Computed values

Compound, Space group, Case, Theory, Remark, Result
Co2Cu5(1 0 0), C2/m, thickness t = 8.2 Å, EAM (force field), -, specific surface energy 1.81 J/m²
MnIr2Co, I-4m2, -, MACE-MPA-0 (machine-learned potential), -, formation energy from the elements -0.11 eV/atom
Ti2In3, P4/m, -, PET-OMat-S (machine-learned potential), without LO-TO splitting, top zone-centre optical mode 221 1/cm
CoNi3Mn4, Im-3m, -, DFT-LDA, doubtful: it includes the strain energy of another functional's geometry, "E_mix (ref. NiMn and CoMn, both Pm-3m) 13.89 meV per atom"
1T-PtSe2, P-3m1, "substitutional boron on the platinum site, 1/9 substitution", rVV10, -, ΔE_sub 2.64 eV
Ni3AuSb8, R-3, "neutral nickel antisite on the antimony site (next to 3 Ni and 1 Sb), 48-atom supercell, elemental reference states", HSE06 hybrid DFT, doubtful: it includes the strain energy of another functional's geometry, formation enthalpy 2.40 eV
La2AgCu3As4, P-4m2, "neutral lanthanum vacancy, 30-atom supercell, elemental reference states", r2SCAN meta-GGA, -, formation enthalpy 3.84 eV
Li2IrSi3, P63/mmc, -, MACE-MPA-0 (machine-learned potential), -, isotropic shear modulus μ (Hill approximation) 47.90 GPa; Hill Young's modulus EH 122.2 GPa; C11 128.0 GPa; C12 57.60 GPa; C13 56.05 GPa; C33 250.6 GPa
ordered ScIn2Te0.5S3.5, Pm, -, GAM, -, density of states N(E) averaged over approximately EF ± 0.4 eV 0.456 states/eV per atom
Au6Ag5Cu, Immm, -, r2SCAN meta-GGA, -, density of states N(E) averaged over approximately EF ± 0.4 eV 0.259 states/eV per atom
Mg3Sc4Ru, P4/mmm, "(110) surface, 6.8 Å film", BEEF-vdW, doubtful: it includes the strain energy of another functional's geometry, specific surface energy 1.25 J/m²
Li2CuAs, P-3m1, "neutral lithium vacancy (site 2 of 2), supercell of 32 atoms", GGA-PBEsol, -, average nearest-neighbor outward relaxation at the defect site -0.105 Å; max. displacement of host atoms 0.378 Å
Ni4Au2Si7(0 0 1), C2/m, thickness t = 7.5 Å, HSE06 hybrid DFT, -, WF 5.12 eV
NiAl2O4, I41/amd, "substitutional molybdenum on the aluminum site, 1/8 substitution", r2SCAN meta-GGA, doubtful, density of states N(E) averaged over approximately EF ± 0.4 eV 0.023 states/eV per atom; spin polarization near EF -100 %; M_tot per cell 5 Bohr magnetons; maximum spin magnetic moment on a single atom 1.714 Bohr magnetons
RbAmCO5, P63/mmc, "neutral oxygen vacancy (4-fold site), supercell of 48 atoms", N12, -, M_tot per cell 26 Bohr magnetons; maximum spin magnetic moment on a single atom 5.767 Bohr magnetons
CdSn7O8, Pmm2, "2D slab, layer count 1", r2SCAN+rVV10, doubtful, electron affinity χ 3.87 eV
Ca2ZnGa3Al4, P-4m2, "substitutional copper on the gallium site (4-fold site), 1/12 substitution", GGA-PBEsol, doubtful, density of states N(E) averaged over approximately EF ± 0.4 eV 0.241 states/eV per atom
Cs2AuBi, Cmcm, -, PBE0, -, calculated bandgap 1.92 eV
MgScPtAu, F-43m, -, r2SCAN meta-GGA, -, unit-cell parameter a 6.540 Å; mass per unit volume 10.95 g/cc; average nearest-neighbor distance 2.832 Å; min. internuclear distance 2.832 Å
Ti3TaC2N2, R-3m, -, GGA-PBEsol, -, bulk modulus 299 GPa
Ga2Al2N3P, R3m, "Sc substituting for Al (3-fold site), 1 in 8", r2SCAN+SOC, -, density of states N(E) averaged over approximately EF ± 0.4 eV 0.079 states/eV per atom
PtTaNbS4Se2, Cm, -, vdW-DF3-opt1, -, atomic volume 19.9 Å³ per atom
SrCaMgPBi, Cmc21, -, SevenNet-l3i5 (machine-learned potential), -, bulk modulus 30 GPa
Pb2ZnO2Cl2, C2/m, "sheet, 2 layers", vdW-DF-cx, -, ionization potential (IP) 5.56 eV